Task: estimate the HSE06 hybrid DFT result for IrH₂F₆ (space group P2₁/c).
Answer: calculated smallest direct band-gap energy E_g,dir 2.26 eV

Task: estimate the HSE06 hybrid DFT result for ZnNiP₂O₇ (space group P1̄).
Answer: calculated smallest direct band-gap energy E_g,dir 5.11 eV

Q: What does HSE06 hybrid DFT give for SrFeN₂ (space group P1̄)?
A: The calculated smallest direct band-gap energy E_g,dir is 1.10 eV.

Task: estimate the HSE06 hybrid DFT result for CsK2ReO4 (space group I-4).
Answer: calculated smallest direct band-gap energy E_g,dir 3.43 eV, calculated band gap including spin-orbit coupling 3.34 eV and calculated SOC-corrected minimum direct gap 3.43 eV

Task: estimate the r2SCAN+U result for MgV₃O(PO₄)₃ (space group P2₁/m).
Answer: calculated smallest direct band-gap energy E_g,dir 0.95 eV

Q: What does r2SCAN+rVV10 give for Sn₂OBr₂ (space group C2/m)?
A: The calculated smallest direct band-gap energy E_g,dir is 1.84 eV and the calculated band gap including spin-orbit coupling is 1.65 eV.

Q: What does HSE06 hybrid DFT give for MnCr₂V₃(PO₄)₆ (space group P1)?
A: The calculated smallest direct band-gap energy E_g,dir is 1.60 eV.

Task: estimate the HSE06 hybrid DFT result for YRhO3 (space group Pnma).
Answer: calculated smallest direct band-gap energy E_g,dir 2.63 eV and calculated band gap including spin-orbit coupling 2.61 eV

Q: What does HSE06 hybrid DFT give for C₄H₁₂AgNS₅ (space group Cc)?
A: The calculated smallest direct band-gap energy E_g,dir is 2.81 eV and the calculated band gap including spin-orbit coupling is 2.81 eV.

Task: estimate the r2SCAN+rVV10 result for K₆BrCl₅ (space group C2/m).
Answer: calculated smallest direct band-gap energy E_g,dir 5.56 eV

Task: estimate the HSE06 hybrid DFT result for Rb3Re2NCl10 (space group I4/mmm).
Answer: calculated smallest direct band-gap energy E_g,dir 2.19 eV

Q: What does HSE06 hybrid DFT give for TlNdS₂ (space group R3̄m) (remark: 4f levels left out)?
A: The calculated smallest direct band-gap energy E_g,dir is 3.00 eV, the calculated band gap including spin-orbit coupling is 2.15 eV and the calculated SOC-corrected minimum direct gap is 2.98 eV.

Q: What does HSE06 hybrid DFT give for Ba₂Sn (space group Fm3̄m)?
A: The calculated smallest direct band-gap energy E_g,dir is 0.53 eV, the calculated band gap including spin-orbit coupling is 0.48 eV and the calculated SOC-corrected minimum direct gap is 0.48 eV.

Task: estimate the HSE06 hybrid DFT result for MnSn₄Te₅ (space group I4).
Answer: calculated smallest direct band-gap energy E_g,dir 0.60 eV and calculated band gap including spin-orbit coupling 0.37 eV

Q: What does HSE06 hybrid DFT give for Cu₄CrS₄ (space group I4̄2m)?
A: The calculated smallest direct band-gap energy E_g,dir is 0.98 eV.

Task: estimate the HSE06 hybrid DFT result for Nb3O7Cl (space group Pnma).
Answer: calculated smallest direct band-gap energy E_g,dir 3.35 eV and calculated band gap including spin-orbit coupling 3.34 eV

Task: estimate the r2SCAN+U result for BaLaBiCuO₅ (space group P4mm).
Answer: calculated smallest direct band-gap energy E_g,dir 0.40 eV and calculated band gap including spin-orbit coupling 0.38 eV

Q: What does HSE06 hybrid DFT give for C₁₁H₁₁F₅O₃S (space group P1̄)?
A: The calculated smallest direct band-gap energy E_g,dir is 3.27 eV and the calculated band gap including spin-orbit coupling is 3.27 eV.

Task: estimate the HSE06 hybrid DFT result for YZnInTe₃ (space group Cmcm).
Answer: calculated smallest direct band-gap energy E_g,dir 1.58 eV, calculated band gap including spin-orbit coupling 1.33 eV and calculated SOC-corrected minimum direct gap 1.48 eV

Q: What does HSE06 hybrid DFT give for BaMnF₆ (space group R3̄m)?
A: The calculated smallest direct band-gap energy E_g,dir is 5.32 eV.

Q: What does HSE06 hybrid DFT give for YVIr₂Sb₂ (space group Pmn2₁)?
A: The calculated smallest direct band-gap energy E_g,dir is 1.53 eV, the calculated band gap including spin-orbit coupling is 1.01 eV and the calculated SOC-corrected minimum direct gap is 1.45 eV.

Q: What does r2SCAN meta-GGA give for Np(OH)2Cl (space group P21/m)?
A: The calculated smallest direct band-gap energy E_g,dir is 1.91 eV and the calculated band gap including spin-orbit coupling is 1.70 eV.

Task: estimate the r2SCAN+rVV10 result for Cs₂PaAt₆ (space group Fm3̄m).
Answer: calculated smallest direct band-gap energy E_g,dir 1.11 eV and calculated band gap including spin-orbit coupling 0.92 eV

Task: estimate the r2SCAN+U result for Rb2CeCoO4 (space group I-4).
Answer: calculated smallest direct band-gap energy E_g,dir 1.60 eV